First-principles data

- interstitial oxygen near the interface of SiO₂ with Si₀.₇₅Ge₀.₂₅(001) pseudomorphically strained to Si, 0.8 Å into the Si₀.₇₅Ge₀.₂₅ from interface 2, 2 Si neighbours at charge 0, 2 Si at charge -2: HSE06 hybrid DFT (remark: one site in one model; one charge is only metastable; its rebonding leaves an atom further out short of a bond; this method missed its lab check) transition level above valence band of amorphous SiO2 (0/-2) 6.76 eV, transition level below conduction band of amorphous SiO2 (0/-2) 0.71 eV
- O_i near the a-SiO₂/a-InGaZnO₄ interface, z = 3.7 Å into a-InGaZnO₄ (z = 0 at interface 1), nearest bonded atoms 1 O at q = +2, 2 Ga and 1 In at q = -2: HSE06 hybrid DFT (remark: one site in one model; the glass itself may hold the carrier; includes a wider rearrangement of the stack; the defect moves or rebonds away from this site; not converged with the cell's size; its depth differs with its charge; this method missed its lab check) transition level above valence band of amorphous SiO2 (0/-2) 2.37 eV, transition level below conduction band of amorphous SiO2 (0/-2) 5.11 eV
- Si-site vacancy in the interface region of SiO₂ on a 4H-SiC(11̄00) substrate, 2.1 Å past interface 2 into 4H-SiC, position bonded to 4 carbon atoms: HSE06 hybrid DFT (remark: one site in one model; the defect moves or rebonds away from this site; includes a wider rearrangement of the stack; this method missed its lab check) transition level above valence band of amorphous SiO2 (+1/0) 4.98 eV, transition level below conduction band of amorphous SiO2 (+1/0) 2.49 eV, transition level above valence band of 4H-SiC (0/-2) 2.98 eV, transition level below conduction band of 4H-SiC (0/-2) 0.15 eV, transition level above valence band of amorphous SiO2 (0/-2) 5.48 eV, transition level below conduction band of amorphous SiO2 (0/-2) 1.99 eV
- oxygen interstitial near the interface between orthorhombic Hf₀.₅Zr₀.₅O₂(100) and amorphous SiO₂, 1.3 Å from interface 1 on the a-SiO₂ side, q = 0: 1 O + 1 Si neighbours, q = -2: 1 Hf + 1 Si neighbours: HSE06 hybrid DFT (remark: one site in one model; a metastable level; this method missed its lab check) transition level above valence band of amorphous SiO2 (-1/-2) 2.08 eV, transition level below conduction band of amorphous SiO2 (-1/-2) 5.39 eV